Calculated properties

compound, symmetry, system, theory, remark, result
ordered Hf0.5Zr0.5O2, "P21, #4", "nitrogen at an interstitial site (N_i), ordered alloy", DD-RSH-CAM, a lower state may be missing; this method missed its lab check, transition level above valence band (+3/+1) 2.27 eV; transition level below conduction band (+3/+1) 4.47 eV; transition level above valence band (+1/0) 2.85 eV; transition level below conduction band (+1/0) 3.89 eV; transition level above valence band (0/-1) 3.66 eV; transition level below conduction band (0/-1) 3.08 eV
"hydroxylated wurtzite ZnO(0001), with 5.6 bridging OH per nm²", -, "C atom (in C6H18N3Sn; bonded to 3 H and N; one of 6 alike) of the adsorbed product of the step O-H* + Sn(NMe2)4 → O-Sn(NMe2)3* + HNMe2, coverage 0.92 per nm²", r2SCAN on r2SCAN+rVV10 geometries, the slab has an unscreened polarization field; the product may have lower forms, "Bader charge of C (ground state) 0.45 e; Bader charge of C (with the core hole, counting its charge) -0.72 e; adsorbate's gain of Bader electrons with the core hole (which overstates the charge transfer) 0.19; range of the initial-state C 1s shifts over the like atoms (highest less lowest) 0.47 eV"
amorphous InGaZnO4 (cooled at 270 K/ps), -, "Ga atom (bonded to 5 O; 3.39 Å from the defect) at interstitial H (charge -1; as H on metal; nearest metals Ga at 1.6 Å, Zn at 2.3 Å, Zn at 2.5 Å, In at 3.1 Å and Ga at 3.1 Å)", LAK on r2SCAN geometries, such values missed their lab check; a learned potential made the glass; usually not the lowest form at this charge, quadrupole coupling C_Q of ⁷¹Ga -17.2 MHz
the aqueous equilibrium [RuO(O2)(OH)2(H2O)] + H2O2 ⇌ [RuO(HO2)(O2)(OH)(H2O)] + H2O, -, "ligand, in any protonation state: peroxide", r2SCAN-D4/SMD//B3LYP-D4 with no outer waters, "not checked against measurements, and ωB97M-V/SMD's mean absolute error on binding constants is 8.1 log units; a ligand is largely a radical, so the oxidation state is only formal", log10 of the equilibrium constant at 25 °C 7.5
vapor-phase elimination of atomic H from InH(NH3) to give In(NH3), -, -, CCSD(T)//ωB97X-D3(BJ), not checked against measurements, bond dissociation energy at 0 K 2.57 eV
"TiSi2(001) (Strukturbericht C54, clean surface)", -, "surface Ti atom (bonded to 7 Si, and to O of the adsorbate; 0.1 Å below the adsorbate-free surface's top heavy atom) beside reacted O3 (split into 3 × O (on Si and Ti)), coverage 0.64 × 10¹⁴ cm⁻²", r2SCAN on r2SCAN+rVV10 geometries, "the thin slab distorts; the surface is metastable, as it has a lower form; other products may be lower", "Bader charge of Ti (ground state) 1.29 e; Bader charge of Ti (with the core hole, counting its charge) 0.89 e"
gas-phase dissociative ionization e⁻ + WCp2H → WCp2 + H⁺ + 2 e⁻, -, -, PBE0-D3(BJ)//ωB97X-D3(BJ), not checked against measurements, thermochemical threshold energy at 0 K 16.59 eV
Au adatom on a free-standing 1H-TaS2 monolayer containing a single top-layer S vacancy, -, -, r2SCAN+rVV10 on rev-vdW-DF2 geometries, "not checked against measurements; noisy, as this method makes the sheet falsely magnetic", barrier to pass through the sheet from where it lands (from above) 4.33 eV; barrier to pass through the sheet from where it lands (from below) 4.33 eV